DFT results

| compound | system | theory | remark | transition level above valence band of 4H-SiC (0/-2) [eV] |
|---|---|---|---|---|
| interstitial oxygen near the interfaces of SiO2 on the polar basal faces of 4H-SiC | 3.1 Å into the amorphous SiO2 from interface 1, the Si face, (0001), of 4H-SiC against SiO2, bonded to 1 O + 1 Si at charge 0, bonded to 2 Si at charge -2 | r2SCAN meta-GGA | one site in one model; the same calculation in HSE06 missed its lab check | 0.86 |